{"formula": "CsK5H4F2", "sg": "C2/m", "xc": "r2SCAN+D3(BJ)-ATM+SOC", "enthalpy of mixing ΔH_mix from the Immm end members K3H2F and Cs3H2F [meV atom⁻¹]": 16.38}